According to r2SCAN ΔSCF on r2SCAN+rVV10 geometries, a surface Mo atom (bonded to 10 Mo, and to Hf of the adsorbate; 0.1 Å below the adsorbate-free surface's top heavy atom) beside intact adsorbed HfF4 on clean Mo(110) (adsorbed at an areal density of 0.89/nm²) (remark: its lab check passed, but had no case like this) has a core-level Mo 3d5/2 binding energy (from the Fermi level, calibrated to one measured line) of 227.39 eV, a core-level Mo 3d5/2 binding-energy shift (relative to the substrate's own line) of -0.51 eV, an initial-state part of the Mo 3d5/2 shift (relative to the substrate's own line) of -0.49 eV and a final-state (screening) part of the Mo 3d5/2 shift (relative to the substrate's own line) of -0.02 eV.